Computed values

Al4N2PSb in Cm by PBEsol → density of states within about 0.2 eV of the Fermi energy 0.259 states/eV per atom
W2IrRu in Cmmm by r2SCAN → density of states within about 0.2 eV of the Fermi energy 0.727 states/eV per atom, avg. Fermi velocity v_F 5.651 10⁵ m/s, polycrystalline shear modulus in the Voigt-Reuss-Hill approximation 167.1 GPa, VRH-averaged elastic modulus E 431.3 GPa, Voigt-Reuss-Hill Poisson ratio ν_VRH 0.290, longitudinal acoustic velocity (polycrystalline average) 5.540 km/s
Ta4GaSiN2 in P-6m2, with the lattice vectors of V4GaSiN2 by HSE06 → density of states within about 0.2 eV of the Fermi energy 0.355 states/eV per atom
Ta2AlB in P63/mmc by HSE06 → density of states within about 0.2 eV of the Fermi energy 0.209 states/eV per atom
CuSn2 in Fm-3m by MS2 (remark: doubtful) → density of states within about 0.2 eV of the Fermi energy 0.481 states/eV per atom, avg. Fermi velocity v_F 10.89 10⁵ m/s
CaAg5In in I-4m2 by LAK → density of states within about 0.2 eV of the Fermi energy 0.394 states/eV per atom
rhombohedral MoB2 by r2SCAN-L → density of states within about 0.2 eV of the Fermi energy 0.324 states/eV per atom
Hf2CuC in P63/mmc by PBEsol → density of states within about 0.2 eV of the Fermi energy 0.692 states/eV per atom, polycrystalline shear modulus in the Voigt-Reuss-Hill approximation 49.60 GPa, VRH-averaged elastic modulus E 134.3 GPa, C11 271.7 GPa, C12 99.80 GPa, C13 109.9 GPa
TiNb2Sb in Ama2 by PBEsol → density of states within about 0.2 eV of the Fermi energy 1.166 states/eV per atom, polycrystalline shear modulus in the Voigt-Reuss-Hill approximation 50.08 GPa, VRH-averaged elastic modulus E 136.6 GPa, Voigt-Reuss-Hill Poisson ratio ν_VRH 0.363, longitudinal acoustic velocity (polycrystalline average) 5.288 km/s, transverse elastic wave velocity in the polycrystal 2.449 km/s
LaYGaZn in F-43m by PBEsol → density of states within about 0.2 eV of the Fermi energy 0.899 states/eV per atom, avg. Fermi velocity v_F 2.624 10⁵ m/s, polycrystalline shear modulus in the Voigt-Reuss-Hill approximation 33.44 GPa, VRH-averaged elastic modulus E 84.98 GPa, C11 89.72 GPa, C12 47.83 GPa
TaGeSi in C2/m by PBEsol → density of states within about 0.2 eV of the Fermi energy 0.271 states/eV per atom, orientationally averaged ρλ figure of merit 13.41 10⁻¹⁶ Ω m²
ordered Ga0.6In0.4Bi in I-4m2, (100) in-plane biaxial strain of +0.8% by r2SCAN+SOC → density of states within about 0.2 eV of the Fermi energy 0.120 states/eV per atom
Ti2C in Cmcm by PBEsol → density of states within about 0.2 eV of the Fermi energy 0.512 states/eV per atom, Drude plasma energy ħω_p averaged over directions 3.203 eV, orientationally averaged ρλ figure of merit 17.31 10⁻¹⁶ Ω m²
CdAg2VS4 in I-4 by AM05 → density of states within about 0.2 eV of the Fermi energy 0.373 states/eV per atom, DOS spin polarization near E_F 98.64 %, maximum atom-resolved spin moment 1.005 Bohr magnetons
BaCaMo2N2 in P-4m2 by rev-vdW-DF2 → density of states within about 0.2 eV of the Fermi energy 0.366 states/eV per atom
Mg2Pt4Pd2B in I4/mmm by HISS → density of states within about 0.2 eV of the Fermi energy 0.215 states/eV per atom
Ni2Al3 in P63/mmc, with the lattice vectors of Ni2Si3 by HSE06 → density of states within about 0.2 eV of the Fermi energy 0.349 states/eV per atom
RuCoGaGe in F-43m by OFR2 → density of states within about 0.2 eV of the Fermi energy 0.449 states/eV per atom, avg. Fermi velocity v_F 2.945 10⁵ m/s
ZrVW in P4/nmm by AM05 → density of states within about 0.2 eV of the Fermi energy 1.197 states/eV per atom
Ta2MoSe4Te2 in P3m1, -1.2% axial strain in the [11-20] direction by MS1 → density of states within about 0.2 eV of the Fermi energy 0.681 states/eV per atom
CaLa2Ga3 in P4/mmm, +2.4% uniaxial deformation along [001], cell otherwise fixed by HSE06 → density of states within about 0.2 eV of the Fermi energy 0.587 states/eV per atom
La6MnZnN2 in I4/mmm, (110) in-plane biaxial strain of -1.2% by PBEsol → density of states within about 0.2 eV of the Fermi energy 0.953 states/eV per atom, DOS spin polarization near E_F -7.69 %, maximum atom-resolved spin moment 3.684 Bohr magnetons, E_strain 1.990 meV/atom, average in-plane stress (σ_xx + σ_yy)/2 (tensile > 0) -1.262 GPa
inverse perovskite Lu3InN by HSE06 → density of states within about 0.2 eV of the Fermi energy 0.335 states/eV per atom
V4NbC4 in I4/m by HSEsol+SOC → density of states within about 0.2 eV of the Fermi energy 0.469 states/eV per atom
VSe4 in P4/mcc by HSE06 → density of states within about 0.2 eV of the Fermi energy 0.195 states/eV per atom
ordered Sn0.5Ge0.25Si0.25 in P3m1 by r2SCAN → density of states within about 0.2 eV of the Fermi energy 0.204 states/eV per atom, avg. Fermi velocity v_F 4.467 10⁵ m/s
HfTaF6 in Fm-3m by HSE06 (remark: doubtful: a missing or small moment may come from starting with too little spin, or none) → density of states within about 0.2 eV of the Fermi energy 0.939 states/eV per atom
In3NAsSb in P3m1, +1% uniaxial strain along [1-100], other dimensions held by TM → density of states within about 0.2 eV of the Fermi energy 0.169 states/eV per atom
Nb2Ga in I4/mmm by MS2 → density of states within about 0.2 eV of the Fermi energy 0.966 states/eV per atom, avg. Fermi velocity v_F 2.813 10⁵ m/s
Ti2RuMoN4 in P-6m2 by rev-vdW-DF2 → density of states within about 0.2 eV of the Fermi energy 0.555 states/eV per atom
ZnGeN2 in P63/mmc by r2SCAN (remark: doubtful) → density of states within about 0.2 eV of the Fermi energy 0.123 states/eV per atom
Ta4Au in Fmmm, -2% biaxial strain in the (010) plane by PBEsol → density of states within about 0.2 eV of the Fermi energy 0.867 states/eV per atom, E_strain 11.81 meV/atom, average in-plane stress (σ_xx + σ_yy)/2 (tensile > 0) -6.220 GPa